Calculated properties

bare β-Si3N4(0001), surface Si atom (bonded to 3 N, and to O of the adsorbate; 0.3 Å below the adsorbate-free surface's top heavy atom; Si-N 1.69 to 1.78 Å, Si-adsorbate O 1.68 Å) beside intact adsorbed Mo(CO)6, coverage 0.67 per nm² by r2SCAN ΔSCF on r2SCAN+rVV10 geometries (remark: its lab check passed, but had no case like this; the surface is metastable, as it has a lower form; at best metastable, as a reacted form is lower) → Si 2p3/2 binding energy (referenced to the vacuum level of the adsorbate-free surface, calibrated to one measured line) 107.92 eV, Si 2p3/2 binding energy shift relative to the substrate peak 1.11 eV, Si 2p3/2 CLS in the initial-state approximation, relative to the substrate peak 1.12 eV, final-state term of ΔE$_{B}$(Si 2p3/2) relative to the substrate peak -0.01 eV
N$_{2}$H$_{4}$/Ir(111) precovered with hfac at a density of 1.9 nm⁻², 1.61 nm² cell, hfac: hexafluoroacetylacetonate by r2SCAN+rVV10//rev-vdW-DF2 (remark: the same calculation in rev-vdW-DF2 missed its lab check on clean surfaces; the clean surface's cell may differ in width) → ΔE$_{ads}$ relative to the clean surface (positive = weaker adsorption) -0.80 eV
amorphous HfO2 on amorphous InGaZnO4, O atom (bonded to 1 H at 0.99 Å, 1 Zn at 1.99 Å and 1 In at 2.02 Å; bonded to the added H; 2.1 Å into the amorphous InGaZnO4 from the interface) at Si on Ga's site with added H (charge +2; 2.6 Å into the amorphous InGaZnO4 from the interface) in a stack by HSE06 ΔSCF (remark: atoms' shifts narrowly missed their lab check; one small model of the interface; includes a wider rearrangement of the stack) → oxygen 1s binding energy minus its average over the interior of the amorphous InGaZnO$_{4}$ lacking the defect 0.92 eV
the aqueous oxidation of the Si-H bond of Si-H at a corner of a ten-atom cage cut from silicon and capped with H, as on a (111) face (a cluster model of silicon) by H2O2 with F⁻, 3 further explicit waters, etchant at 1 mol/L, its parts already together, multistep oxidation by ωB97M-V/C-PCM//B3LYP-D4 (remark: this method missed its lab check) → reactant-complex free energy at 25 °C, referenced to the free reactants 33.1 kJ mol⁻¹, ΔG$_{TS1}$ vs. isolated reactants (Si–O bond making plus 2 H transfers, T = 25 °C) 84.2 kJ mol⁻¹, ΔG(separated reactants → intermediate adduct) at 25 °C 72.2 kJ mol⁻¹, TS2 free energy relative to the sum of the isolated reactants (H-O forms as Si-H and O-O break with H transfer, T = 25 °C) 127.6 kJ mol⁻¹, Gibbs free energy of the product complex relative to the separated reactants at 25 °C -381.8 kJ mol⁻¹